[r²SCAN] wurtz-stannite Ag₂ZnSiS₄: effective mass of electrons = 0.23 m_0